First-principles data

MACE-MPA-0 (machine-learned potential) gives Sr₂RuSnO₆ in P4/mbm a formation energy of -2.13 eV per atom.
GW (G0W0@PBE) gives MgCdZnTe₃ in P3m1 a calculated smallest direct gap of 1.714 eV.
PBEsol predicts that zinc silicon nitride in R3m (+2.4% (0001) biaxial strain) has a volume of 10.8 Å³ per atom.
r2SCAN predicts that Sr₃Zr₂RuO₉ in P4/mmm has a volume of 13.6 Å³ per atom.